Computed values

CuAu-ordered InGaSb₂, Pd_In by r²SCAN+rVV10, against HSE06's band edges -> acceptor level above the VBM 0.25 eV, ionisation energy of the defect's deepest level with respect to the closer band edge 0.15 eV
Hf₂(CN₂)N₂ in P-3m1, no. 164 by HSE06 -> calculated minimum vertical gap between the valence and conduction bands 3.84 eV, calculated band gap in the presence of spin-orbit coupling 3.52 eV, theoretical density 8.19 g/cm³, formation energy ΔE_cp relative to the most competing phases -7 meV atom⁻¹